First-principles data

Ba3Zn2P4 [No. 12], (0 1 0) surface, 8.6 Å slab
functional: SevenNet-l3i5 (machine-learned potential)
E_surf: 0.5 J/m^2

D019 Fe3Ga, (10-10) surface, 8.8 Å slab
functional: HSE06
remark: doubtful: it includes the strain energy of another functional's geometry
E_surf: 1.5 J/m^2

TaTe2Br2 [No. 12], (0 1 0) surface, 12.5 Å slab
functional: r²SCAN
remark: doubtful: it includes the strain energy of another functional's geometry
E_surf: 0.0 J/m^2

Sr2HfPbO6 [No. 14], (0 1 0) surface, 5.9 Å slab
functional: HSE06
E_surf: 1.0 J/m^2

V10Mn [No. 12], (1 0 0) surface, 6.9 Å slab
functional: HSE06
remark: doubtful: it includes the strain energy of another functional's geometry
E_surf: 3.0 J/m^2

honeycomb lithium iridate, (0 1 0) surface, 12.6 Å slab
functional: SevenNet-l3i5 (machine-learned potential)
E_surf: 1.8 J/m^2

ZrInSeS [No. 160], (11-20) surface, 7.2 Å slab
functional: LDA
remark: doubtful: it includes the strain energy of another functional's geometry
E_surf: 0.8 J/m^2

In4AlP2Sb3 [No. 44], (0 1 0) surface, 8.8 Å slab
functional: WC
remark: doubtful: it includes the strain energy of another functional's geometry
E_surf: 0.5 J/m^2

Rh2ZnGe [No. 225], (1 1 0) surface, 4.2 Å slab
functional: GGA-PBEsol
E_surf: 1.6 J/m^2

Sc2In2S [No. 166], (11-20) surface, 3.5 Å slab
functional: r²SCAN
E_surf: 0.9 J/m^2

Sr2Pb [No. 62], (0 1 0) surface, 10.9 Å slab
functional: r²SCAN
remark: doubtful: it includes the strain energy of another functional's geometry
E_surf: 0.6 J/m^2

Fe2Al [No. 139], (1 0 0) surface, 5.7 Å slab
functional: r²SCAN
E_surf: 2.3 J/m^2

Sc4CoCu3 [No. 123], (1 1 0) surface, 11.2 Å slab
functional: r²SCAN
remark: doubtful
E_surf: 1.5 J/m^2

La2PdGa [P4/mmm], (110) surface, 7.7 Å film
functional: r²SCAN+SOC
E_surf: 0.9 J/m^2

Pb6S5 [No. 12], (1 1 0) surface, 11.8 Å slab
functional: N12
remark: doubtful: it includes the strain energy of another functional's geometry
E_surf: 0.2 J/m^2

ZrTa5Mo6 [No. 71], (0 0 1) surface, 6.8 Å slab
functional: GGA-PBEsol
E_surf: 3.0 J/m^2